Simulation summary

When FeGeO3 clinopyroxene (C2/c, no. 15) is calculated with r2SCAN+U, the density is 5.11 g/cm³ and the energy above competing phases is 8 meV/atom.
We ran r2SCAN+rVV10 on Ba2As (Pnma, no. 62) and found that its magnetic moment is 0.32 μB per atom.
When Al2Pt2Ce (P4/nmm, no. 129) is calculated with DFT (r2SCAN), the volume is 19.0 Å³ per atom.
We ran hybrid DFT (HSE06) on Hg2BaF6 (I4/mmm, no. 139) and found that its calculated least direct gap is 3.77 eV.